DFT results

Q: What does DFT (r2SCAN) give for Ag3SbO4 (space group P-43n, no. 218) (uniaxial strain ε = -1% along [110])?
A: The density is 6.865 g cm⁻³, the average distance from each atom to its closest neighbor is 2.069 Å, the shortest Sb–neighbor distance in the first coordination shell is 1.897 Å, the distance from antimony to the furthest atom in its first coordination sphere is 1.898 Å and the average transverse strain is 0.472 %.